Simulation summary

DFT (r2SCAN) gives strontium calcium nitride (SrCa$_{2}$N) [Imma, no. 74] a formation enthalpy of -0.4 eV/atom.
HSE06+D3 gives lithium ruthenium tungsten oxide (LiRuWO$_{6}$) [Pbcn, no. 60] a computed smallest direct gap of 2.08 eV and a calculated density of 6.87 g/cm3.